Q: What does r2SCAN meta-GGA give for a Hf_C center in cubic diamond (C) (neutral)?
A: The Hf off-centering distance d_off is 0.44 Å.

Task: estimate the r2SCAN meta-GGA result for Hf on In's site in zinc-blende InP (space group F-43m) (charge +1).
Answer: Hf off-centering distance d_off 0.01 Å

Task: estimate the r2SCAN meta-GGA result for a Hf_Al center in α-Al2O3 (space group No. 167) (neutral, 1 unpaired electron).
Answer: Hf off-centering distance d_off 0.17 Å